{"formula": "crystalline ZrN/a-HfSiO4, interfacial oxygen 7 nm⁻²", "xc": "r2SCAN", "remark": "a learned potential made the glass", "vacuum work function of the separated metal slab [eV]": 4.580}
{"formula": "ZrTe(11-20)/BaF2(111)", "xc": "r2SCAN+rVV10 with HSE06 band edges", "remark": "this method failed a lab check: a barrier's change between two metals on one substrate", "electron injection barrier [eV]": 1.97, "hole injection barrier [eV]": 6.87}
{"formula": "cubic ZrO2(111)/MgF2(100) junction", "xc": "r2SCAN+rVV10", "work of interfacial separation [J/m^2]": 1.17, "minimum distance across the interface d_min [Å]": 1.98, "interfacial dipole energy [eV]": -0.56}
{"formula": "N_Ge substitutional impurity at the NiGe(101)∥Ge(111) interface", "case": "1.79 x 10^14 cm^-2", "xc": "HSE06", "remark": "another sort of site lies lower; an idealized interface; the same calculation in r2SCAN failed its lab check", "substitutional impurity energy in the bulk of the germanium, referenced to the principal interfacial site [eV]": 2.15, "ΔE (substituting for Ge in Ge atomic layer 3, relative to the main interface site) [eV]": 1.80, "relative energy when substituting for Ge in the first NiGe atomic layer (main interface site = 0) [eV]": 0.00, "energy difference, interfacial interstitial minus principal interface site [eV]": -0.07, "energy difference ΔE (Ge site in the bulk-like region of NiGe minus main interfacial site) [eV]": 2.56}
{"formula": "AgInSe2(110)/cubic CdSe(110) heterointerface", "xc": "r2SCAN+rVV10", "remark": "not checked against measurements", "valence band offset Ev(AgInSe2) − Ev(CdSe) [eV]": 0.44, "conduction band offset Ec(AgInSe2) − Ec(CdSe) [eV]": -0.13}
{"formula": "lead sulfide", "sg": "Fm-3m", "xc": "HSE06", "electronic band gap calculated with SOC [eV]": 0.44, "lab value": "band gap = 0.4 eV (bulk)"}
{"formula": "BaAg5(10-10)/KLaS2(10-14) junction", "xc": "r2SCAN+rVV10", "remark": "this method failed a lab check: work of separation", "work of interfacial separation [J/m^2]": 0.74}
{"formula": "PbTiO3/AgTaO3 on SrTiO3(001)", "xc": "a dielectric-dependent hybrid + spin-orbit coupling", "valence band offset Ev(PbTiO3) − Ev(AgTaO3) [eV]": 0.567, "calculated band gap Eg of PbTiO3 [eV]": 2.410, "calculated band gap Eg of AgTaO3 [eV]": 3.285}